Calculated properties

- reaction in which H3PO4 cleaves the Hf–N bond of Hf(OH)3-NHHf(OH)3, a model fragment of an oxidised hafnium nitride surface, in an aqueous medium, 3 additional explicit H₂O, etchant at 1 mol L⁻¹, path starting with binding of the new group at the metal center: ωB97M-V/SMD//B3LYP-D4 (remark: this method missed its lab check; another path, with a much lower barrier, may be taken instead; rough, as its top isn't a saddle; the metal has fewer neighbors than in many solids, so may react far more easily than its film; the metal may hold too few waters; ωB97M-V's barriers on metals are below measured ones; forms with a further bridge, which can be much lower, were left out) implicit solvation term in ΔG‡ (25 °C) -15.2 kJ/mol, thermal enthalpy contribution to the Gibbs free energy of activation at 25 °C 3.1 kJ/mol, contribution of the entropy of activation to ΔG‡ at 25 °C (−TΔS‡) -7.4 kJ/mol